DFT results

[LAK on r2SCAN geometries] InGaZnO4 quenched into the amorphous state at 270 K ps⁻¹, O atom (bonded to 1 In and 2 Ga; 3.03 Å from the defect) at interstitial H (charge +1; as a hydroxyl; nearest metals Zn at 2.4 Å, Zn at 2.6 Å, In at 2.7 Å, Ga at 3.0 Å and In at 3.0 Å) (remark: such values missed their lab check; a learned potential made the glass; includes a lasting rearrangement of the glass): ¹⁷O quadrupolar coupling constant C_Q = 4.90 MHz